Simulation summary

ordered Al<sub>0.5</sub>In<sub>0.5</sub>P (space group Cm)
functional: r2SCAN
mean distance from In to its 4 nearest neighbours: 2.532 Å
mean distance from Al to its 4 nearest neighbours: 2.395 Å

InSiS<sub>3</sub> (space group C2/m)
functional: rVV10
mean distance from In to its 4 nearest neighbours: 2.652 Å

InGa<sub>4</sub>P<sub>4</sub>Sb (space group Cm)
functional: HSE06
mean distance from In to its 4 nearest neighbours: 2.545 Å
mean distance from Ga to its 4 nearest neighbours: 2.444 Å

Ga<sub>3</sub>In<sub>2</sub>Bi<sub>3</sub>Sb<sub>2</sub> (space group C2)
functional: r2SCAN
mean distance from In to its 4 nearest neighbours: 2.889 Å